Calculated properties

Q: What does r²SCAN+rVV10 give for charge-compensated Eu-doped tetragonal Hf₀.₅Zr₀.₅O₂ (P42/nmc) with Eu on 12.5% of cation sites and vacancies on 3.12% of O sites (0 GPa, Hf₁₄Zr₁₄Eu₄O₆₂ quasirandom supercell, single configuration) (remark: the tetragonal cell is distorted, and is tetragonal only on average; nearer to cubic than to tetragonal)?
A: The mean atomic charge of Eu from Bader analysis is 2.22 e, the mean atomic charge of Hf from Bader analysis is 2.73 e, the mean atomic charge of Zr from Bader analysis is 2.69 e and the mean atomic charge of O from Bader analysis is -1.37 e.